DFT results

antifluorite Rh<sub>2</sub>As, (111) single crystal, in-plane transport perpendicular to [10-1], fully diffuse surface scattering (p = 0)
functional: r²SCAN + a Boltzmann size-effect model
remark: not checked against measurements; its bulk resistivity comes from a calculation that missed its lab check
resistivity at 295 K for a film thickness of 5 nm: 13.2 μΩ·cm
resistivity at 295 K for a film thickness of 10 nm: 9.16 μΩ·cm
resistivity at 295 K for a film thickness of 20 nm: 6.85 μΩ·cm

gaseous Nb(O)Me3, name: trimethyloxoniobium
functional: binary-encounter-Bethe (BEB) theory on Hartree-Fock orbitals with an ωB97M-V threshold
remark: not checked against measurements; Hartree-Fock's electronic state may differ from DFT's
peak total electron-impact ionisation cross-section: 14.7 Å²
electron energy at the ionization cross section maximum: 76 eV

HfZrO<sub>4</sub> [Pc], substitutional Mg impurity at the Hf site (Mg<sub>Hf</sub>), polar orthorhombic phase, Hf and Zr in alternate (001) planes, charge -1, spin 1/2, about C1 symmetry, nucleus: O with 1 Hf at 2.06 Å and 2 Zr at 2.06 to 2.16 Å, 2.83 Å from the atom with the most spin
functional: HSE06
¹⁷O HFC principal value A<sub>ii</sub> (lowest in magnitude): -0.69 MHz
intermediate-magnitude principal value of the ¹⁷O hyperfine tensor: -0.82 MHz
¹⁷O HFC principal value A<sub>ii</sub> (greatest in magnitude): -10.2 MHz
core contribution to the ¹⁷O Fermi contact term: 2.36 MHz

thermal ALD of Ru on Ru(10-15) from Ru(acac)3, then O3, then H2, doses: 10 Pa for 2 s then 100 Pa for 10 s then 100 Pa for 10 s, with 5 s purges, acac: acetylacetonate
functional: a mean-field microkinetic model on rev-vdW-DF2 (worse than guessing on published processes)
remark: this model missed its lab check; every site acts as a step edge in the model; the precursor already loosens a ligand as it lands; the model has no sink for the precursor's carbon, so any that stays limits growth; the precursor may go on decomposing, so the real window may end far lower; the film may be impure
bottom of the ALD process temperature window, scan of 50–400 °C: 125 °C

Cu self-diffusion along the Σ17 (410)[001] symmetric tilt grain boundary in fcc Cu
functional: PBEsol
remark: the same calculation in r2SCAN missed its lab check
energy required to form a Cu vacancy: 0.45 eV
E<sub>f</sub>(Cu_i): 0.27 eV

gas-phase complex formed between WO₂Cl₂ and H₂O prior to the addition step that gives WO(OH)₂Cl₂, singlet state
functional: ωB97X-D3(BJ)
entropy difference ΔS vs. free reactants (298 K, 1 bar): -135.5 J/(mol K)
Hirshfeld group charge Q of the atoms originating from the first reactant: -0.19 e

wz-GaN:Ca,Ti with 8.33% Ca and 8.33% Ti as percentages of all cation sites, (0001) film, -2% biaxial strain, one Ga<sub>40</sub>Ca<sub>4</sub>Ti<sub>4</sub>N<sub>48</sub> SQS
functional: LDA
remark: not checked against measurements
c-axis longitudinal speed of sound under open-circuit conditions: 7.76 km s⁻¹

conversion of surface-bound SiI<sub>3</sub>OC(CH<sub>3</sub>)(CHC(CH<sub>3</sub>)(O)) to surface-bound SiI<sub>2</sub>OC(CH<sub>3</sub>)(CHC(CH<sub>3</sub>)(O)) plus one I adatom on the silicon-terminated (011) face of PtSi (b the shortest axis, c the longest)
functional: r²SCAN+rVV10//rev-vdW-DF2
remark: the same calculation in rev-vdW-DF2 missed its lab check; the barrier may be too low, as DFT didn't follow the whole path
E<sub>TS</sub> relative to the gas-phase reactant: -3.09 eV